DFT results

Compound	Case	Method	Result
aqueous C4H8NO4⁺ ion	singlet, protonated at amine N and carboxyl O ×2; ligand, in any protonation state: iminodiacetate	ωB97M-V/SMD//B3LYP-D4 with no outer waters	E_HOMO -11.271 eV; lowest unoccupied MO energy (orbital may be spatially diffuse) 0.778 eV; ΔE_solv (continuum model) -318.7 kJ mol⁻¹; dipole moment μ about the centre of mass 2.83 D
uncharged aqueous species [Zn(C2O4)(H2O)4]	octahedral, singlet, ligand bound by 2 carboxyl O; ligand, in any protonation state: oxalate	ωB97M-V/SMD//B3LYP-D4 with no outer waters	E_HOMO -9.680 eV; lowest unoccupied MO energy (orbital may be spatially diffuse) 0.466 eV; ΔE_solv (continuum model) -330.6 kJ mol⁻¹; total dipole μ_tot 25.57 D